Simulation summary

USbS$_4$ (C2/m) / hybrid DFT (HSE06) / calculated min. direct gap 1.62 eV
Mg₃K₂RbH₉ (No. 166) / DFT (r2SCAN) / principal EFG component V$_{zz}$ at the Rb site 0.124 ×10²¹ V/m² / η of the EFG at Rb 0.00 / magnitude of C$_Q$(Rb) 0.401 MHz / Rb NQR frequency ν$_{NQR}$ (highest line) 0.200 MHz / principal EFG component V$_{zz}$ at the K site 0.68 ×10²¹ V/m² / η of the EFG at K 0.00
KPbMn2Br8 (P-3) / r²SCAN+U+rVV10 / calculated band gap with SOC 0.00 eV
Ba$_2$SrZn$_2$Ga$_2$ (R-3m) / r²SCAN+rVV10 / V/N 32.1 Å³ per atom
ScMoFe$_4$ (F-43m) / DFT (r2SCAN) / interband part of Im ε(ω) at a photon energy of 3 eV 15 / interband part of Im ε(ω) at a photon energy of 5 eV 9.2
MgIn$_2$Ga$_3$ (C2/c) / DFT (r2SCAN) / average Mg Bader charge 1.51 e / average In Bader charge -0.18 e / average Ga Bader charge -0.39 e
double perovskite Ca₂MnWO₆ / r²SCAN+U / effective electron mass in the b direction 1.6 mₑ / electron mass parallel to the c-axis 5.0 mₑ / electron effective mass perpendicular to the bc plane 10 mₑ
Hf$_3$Pt$_4$Zn$_2$ (C2/m) / DFT (r2SCAN) / unscreened Drude plasma frequency ħω_p 3.28 eV / smallest principal value of unscreened ħω_p 2.81 eV / lowest plasmon energy 13.53 eV / negative of the ratio of the real to the imaginary part of the permittivity at 633 nm 0.09 / total solar absorptance of an opaque surface 45 % / visible light transmission (VLT) through a 10 nm film 31 %
Ba3Ir4In4 (I-43m) / DFT (r2SCAN) / 5p-projected electron count per Ba site in the occupied bands 5.9 / band center ε_5p − E$_F$ of occupied Ba states -13.73 eV / 5d-projected electron count per Ir site in the occupied bands 8.2 / band center ε_5d − E$_F$ of occupied Ir states -2.37 eV / 5s-projected electron count per In site in the occupied bands 1.4 / band center ε_5s − E$_F$ of occupied In states -5.62 eV
C13H10N2O4 (P21) / r²SCAN+rVV10 / 2p-projected electron count per C site in the occupied bands 2.7 / occupied C 2p band centre relative to the VBM -4.74 eV / 1s-projected electron count per H site in the occupied bands 0.7 / occupied H 1s band centre relative to the VBM -5.91 eV / 2p-projected electron count per O site in the occupied bands 4.4 / occupied O 2p band centre relative to the VBM -3.81 eV
KLiMn(CO$_3$)(PO$_4$) (P2$_1$) / hybrid DFT (HSE06) / calculated min. direct gap 3.70 eV
cubic perovskite CsCdF3 (Pm-3m) / DFT (r2SCAN) / bulk modulus B$_0$ 65 GPa; vs measured: bulk modulus = 63.31 GPa (perovskite (cubic), 298 K, adiabatic, ultrasonic pulse)